Calculated properties

According to PBEsol ΔSCF on HSE06 geometries, a C atom (bonded to 1 C at 1.34 Å and 3 Si at 1.96 to 1.99 Å; bonded to the added C; 0.2 Å into the 4H-SiC from the interface) at interstitial C (charge +1; spin moment 1 μB; 1.1 Å into the amorphous SiO2 from the interface) in a stack of SiO$_2$ on (1$\bar{1}$00)-oriented SiC (4H polytype) (remark: atoms' shifts narrowly missed their lab check; one small model of the interface; includes a wider rearrangement of the stack; atoms move off their sites) has an initial-state part of the C 1s shift (relative to the mean line inside the 4H-SiC without the defect) of 2.14 eV and a final-state (screening) part of the C 1s shift (relative to the mean line inside the 4H-SiC without the defect) of 0.51 eV.
At the r2SCAN ΔSCF on r2SCAN+rVV10 geometries level, a C atom (bonded to O and 2 C; one of 2 alike) of intact adsorbed acetylacetone (enol) on aminated m-HfO$_2$(001) surface with bridging NH$_2$ and bridging OH coverages of 3.8 and 3.8 nm⁻², respectively (coverage 0.95 × 10¹⁴ cm⁻²) (remark: not checked against measurements; the surface is metastable, as it has a lower form; at best metastable, as a reacted form is lower) shows an initial-state part of the C 1s shift (relative to C bonded to O and 2 C in gaseous Hacac, C-O 1.25 Å, C-C 1.43 to 1.50 Å) of 0.90 eV.